Calculated properties

Within PET-OMAD-S (machine-learned potential), AgCuAl2S4 [#82] is found to have a ΔHf of -0.79 eV/atom.
Within hybrid DFT (HSE06), RbKS [#62] is found to have a ΔHf of -1.12 eV/atom.